First-principles data

formula	symmetry	theory	remark	computed direct gap E_g^dir [eV]	computed band gap including spin-orbit coupling [eV]	computed lowest direct energy gap with spin–orbit effects [eV]
KErIn2I6	R3, No. 146	HSE06	4f levels left out	3.48	3.30	3.39